DFT (PBEsol) predicts that Ga2AlN3 (space group P3m1) (+3% biaxial strain in the (0001) plane) has an out-of-plane strain ε⊥ for the (0001) orientation of -1.199 %.
DFT (PBEsol) gives Ga3Al3P5As (space group No. 156) (+1% biaxial strain in the (0001) plane) an out-of-plane strain ε⊥ for the (0001) orientation of -0.433 %.
DFT (PBEsol) gives Bi2RuFeO6 (space group No. 146) (+2% biaxial strain in the (0001) plane) an out-of-plane strain ε⊥ for the (0001) orientation of -3.330 %.
DFT (PBE) predicts that ordered Ge0.4Si0.6 (space group No. 160) (+2.4% biaxial strain in the (0001) plane) has an out-of-plane strain ε⊥ for the (0001) orientation of -0.824 %.